Task: estimate the DFT-HSE06 result for Nb₆Mo₅Mn(001) surface (Immm) (6.7 Å thick film).
Answer: theoretical band gap 0.00 eV

Q: What does DFT-r2SCAN give for a substitutional Ru impurity at the Al site (Ru_Al) (site 1 of 4) in kyanite (Al₂SiO₅) (sublattice concentration 1/8)?
A: The net spin moment of the cell is 1 μB and the largest spin moment on one atom is 0.699 μB.

Q: What does r²SCAN+rVV10 give for neutral interstitial O (Oᵢ) in Sr₂MgAu₄Ge₃ (P4̄m2) (simulation box of 30 atoms)?
A: The density of states within about 0.4 eV of the Fermi level is 0.351 states/eV per atom.

Q: What does DFT-r2SCAN give for CdGePAs (I212121)?
A: The density is 5.073 g/cm³, the mean distance to the nearest neighbour is 2.428 Å, the lattice constant a is 5.824 Å, the lattice constant b is 5.905 Å, the lattice constant c is 11.08 Å and the mean distance from Ge to its 4 nearest neighbours is 2.391 Å.

Q: What does DFT-r2SCAN give for cubic dizirconium carbide(001) surface (Fd3̄m) (9.3 Å thick film)?
A: The work function is 3.50 eV.

Task: estimate the SCAN+rVV10 result for a substitutional Cd impurity at the Cu site (Cd_Cu) in copper germanium sulfide (Cu₂GeS₃) (Imm2) (sublattice concentration 1/10) (remark: doubtful: it includes the strain energy of another functional's geometry).
Answer: substitution energy 0.08 eV

Q: What does Stillinger-Weber (force field) give for ordered ZnSe₀.₂Te₀.₈ (I4̄m2)?
A: The bulk modulus is 59 GPa.

Task: estimate the DFT (LDA) result for Zn₄CuAg₃ (R3̄m).
Answer: density of states within about 0.4 eV of the Fermi level 0.258 states/eV per atom and energy of mixing from ZnAg and ZnCu in the Fd-3m structure 20.59 meV/atom